Calculated properties

bare Si(001)-2×1 in a supercell containing four dimers, neutral Pb atom on Si's site, surface cell area 1.18 nm² by RPBE//r2SCAN+rVV10 (remark: r2SCAN+rVV10 missed its lab check) → ΔE(9→top), negative when favorable -1.91 eV, segregation energy from the ninth to the second atomic layer, negative if favourable -0.65 eV, ΔE(9→3) between dimer rows, negative when favorable -0.45 eV, E_seg(9→3), site below a dimer row, negative = favourable -0.25 eV, E_seg, 9th → 4th layer, between dimer rows (negative if favorable) -0.29 eV, E(layer 4, under a dimer row) − E(layer 9) 0.05 eV
clean Si(001)-2×1 at an in-plane strain of +1.5%, neutral Te atom on Si's site, surface cell area 2.44 nm² by HSE06-D3(BJ)//r2SCAN+rVV10 (remark: r2SCAN+rVV10 missed its lab check; includes a rearrangement of the surface; its electronic state is in doubt; may include the trapping of the dopant's carrier) → ΔE(9→top), negative when favorable -3.31 eV, E(layer 4, under a dimer row) − E(layer 9) -1.46 eV